First-principles data

At the r²SCAN level, Co7Cr [P-6m2] shows an average volume per atom of 10.9 A^3/atom. At the r²SCAN level, ZnCuRhSc [F-43m] shows an average volume per atom of 14.7 A^3/atom. At the r²SCAN level, ZrPd7Sn2 [I4/mmm] shows an average volume per atom of 17.9 A^3/atom. At the r²SCAN level, Y2TiIr3 [P63/mmc] shows an average volume per atom of 18.2 A^3/atom.